| Crystal | Case | Theory | Remark | Core-level Co 2p3/2 binding energy (from the Fermi level, calibrated to one measured line) [eV] |
|---|---|---|---|---|
| bare Co(0001) surface | surface Co atom (bonded to 9 Co, and to B of the adsorbate; 0.1 Å above the adsorbate-free surface's top heavy atom; one of 2 alike) beside reacted B2H6 (split into B2H5 (on Co) and H (on Co)), θ = 1.19 nm⁻² | RPBE ΔSCF on r2SCAN+rVV10 geometries | its lab check passed, but had no case like this; its calibration, in a metal, may not carry over; other products may be lower; about the mean of a spin-split line | 778.11 |